Computed values

Task: estimate the r2SCAN+rVV10 result for the ligand transfer F* + Al(C2H5)3 → C2H5* + AlF(C2H5)2, which hands C2H5 to a top Al atom (originally bonded to 3 O and 3 F) on fluorinated α-Al₂O₃(0001), θ(F) = 15.3 nm⁻² (1.37 nm² cell) (remark: a surface atom is also pulled from its site; the product has a lower form).
Answer: d(C–Al) of the new bond in the product 1.91 angstrom

Q: What does r2SCAN with a full core hole give for an O atom (neighbours Ga at 1.83 Å (which has 4 O), Ga at 1.88 Å (4 O), In at 2.12 Å (5 O)) in amorphous 2:3:1 indium-gallium-zinc oxide (defect-free, quenched sample 7, 1 eV broadening, energy scale calibrated to ZnO's measured peak) (remark: such values missed their lab check; a learned potential made the glass)?
A: The onset energy of the oxygen K-edge NEXAFS spectrum at the 0.25 Mb level is 532.72 eV, the O K-edge absorption centroid position in the 528–548 eV window is 538.61 eV, the energy of the 1st of 2 peaks in the oxygen K-edge X-ray absorption spectrum is 534.3 eV and the hν at the 2nd of 2 O K-edge absorption maxima is 537.1 eV.

Q: What does rev-vdW-DF2 give for an ordered monolayer of the sulfonic acid C8H18O3S (R-SO3H → RSO3* + ½ H2, R = octyl) on bare Pt(111) substrate (5 molecules per nm², 1 per cell) (remark: this kind of calculation missed its lab check; such changes were mostly too negative; includes a rearrangement of the surface)?
A: The change in work function after coating (Δφ) is -2.46 eV.

Q: What does DD-r2SCAN give for Al on Ge's site next to Ga on Ge's site in diamond-cubic Ge in Fd-3m (net spin 1 μB at charge -1 and 0 μB at charge -2) (remark: the pair isn't bound at some charges; from an extrapolated curve; such barriers missed their lab check, and real ones can be far lower)?
A: The height of the crossing point above the initial-state minimum in the configuration coordinate diagram, hole capture at q = -2 is 0.43 eV.

Task: estimate the PBEsol ΔSCF on r2SCAN geometries result for a defect pair of a Si atom occupying a La lattice site and a N atom occupying an O lattice site (SiLa–NO) in hexagonal La₂O₃ (charge +2, on the O site with 4 La at 2.37 to 2.45 Å, atom: O with 1 N at 1.54 Å and 5 La at 2.62 to 2.94 Å, 1.5 Å from the defect) (remark: such values missed their lab check).
Answer: O 1s binding energy shift with respect to the corresponding site in the pristine bulk 2.31 eV and O 1s BE shift referenced to the mean over O sites in the pristine host 2.05 eV

Task: estimate the B2GP-PLYP-D3(BJ)//ωB97X-D3(BJ) result for the gas-phase ion-pair formation e⁻ + MnCp(CO)(NH3) → MnCp(CO)⁻ + NH3⁺ + e⁻ (remark: not checked against measurements; a ground state's spin is unsure; spin-contaminated).
Answer: thermochemical reaction threshold ΔE(0 K) 10.05 eV

Task: estimate the r2SCAN meta-GGA result for a Ga dangling bond (backed by three As) near the interface of Al2O3 on In0.5Ga0.5As(110) (1.2 Å into the In0.5Ga0.5As from interface 1, the upper (110) face of In0.5Ga0.5As against Al2O3, total charge +1, reaction: Ga-H → bare Ga + H in a nearby bond) (remark: one path at one site in one model; the bonds that change differ from those named; not checked against measurements).
Answer: ΔE_TS vs. neutral passivated site and a hole at the In₀.₅Ga₀.₅As valence band maximum 1.26 eV and ΔE_FS vs. neutral passivated site and a hole at the In₀.₅Ga₀.₅As valence band maximum 1.05 eV

Task: estimate the r2SCAN+rVV10 result for a freestanding (101)-oriented ZrO₂ thin film 8 cation layers thick, cut from the ferroelectric orthorhombic Pca2_1 phase (polar axis c, with 3 HF taken up on each face per 37 Å² cell) (remark: not checked against measurements; includes the effect of the field from its faces' net charge; the bare film is only metastable; it may have no barrier to the lower form; only metastable).
Answer: average adsorption energy E_ads per HF molecule, referenced to the clean slab (negative if favourable) -2.124 eV

Q: What does DD-PBE0 on HSE06 geometries give for a defect pair of a P atom occupying a Si lattice site and a P atom occupying a Si lattice site (PSi–PSi) in zircon (ZrSiO₄) (charge +1, spin 1/2, about Cs symmetry, nucleus: O with 1 Si at 1.61 Å and 2 Zr at 2.18 to 2.21 Å, 2.18 Å from the atom with the most spin) (remark: this charge is never the stable one; the sign means little, as η is near 1)?
A: The ¹⁷O NQCC is 2.77 MHz.

Q: What does r2SCAN meta-GGA give for an O atom (bonded to 2 In and 2 Zn; 3.34 Å from the defect) at an O vacancy (charge 0; the missing O was bonded to 3 In and 1 Zn; nearest metals In at 1.7 Å, In at 2.2 Å, Zn at 2.3 Å, In at 2.7 Å and Zn at 3.4 Å) in amorphous In-Zn oxide (In:Zn = 2:1) (remark: not checked against measurements; a learned potential made the glass; it may ionize in a larger cell; with the core hole its sign may differ)?
A: The initial-state O 1s core-level binding energy shift relative to the O average in the defect-free film is -0.11 eV and the O 1s binding energy shift in the initial-state approximation, relative to the same atom without the defect is 0.04 eV.

Task: estimate the transition-state theory on RPBE//r2SCAN+rVV10 result for the etch step (*N)2(*NH)SiH + HF(g) + NH3(g) → (*N)2SiHF···*NH2 + NH3(g) (HF adding across the Si-N back bond (to *NH), with NH3 as the proton's relay) on (0001) face of β-Si₃N₄ carrying 6.0 Si–H and 6.0 NH per nm² (1.50 nm² cell) (remark: r2SCAN+rVV10 missed its lab check on barriers).
Answer: base-10 logarithm of the first-order rate constant in s⁻¹ for reaction of the adsorbed reactant at 25 °C -14.8, base-10 logarithm of the first-order rate constant in s⁻¹ for reaction of the adsorbed reactant at 250 °C -3.7 and base-10 logarithm of the first-order rate constant in s⁻¹ for reaction of the adsorbed reactant at 600 °C 2.2

Task: estimate the harmonic transition-state theory on RPBE//rev-vdW-DF2 result for *RuOF₄ → *RuOF₃ + *F on Ru(0001) predosed with aluminum to 13.8 atoms nm⁻² (1.02 nm² cell) (remark: an adsorbed state may be short-lived; it may split as it lands; may be too fast, as any rise to the separated fragments isn't counted; further bonds break past the saddle).
Answer: log10 k_fwd (s⁻¹) at 200 °C 10.1, log10 k_fwd (s⁻¹) at 300 °C 10.5 and log10 k_fwd (s⁻¹) at 400 °C 10.9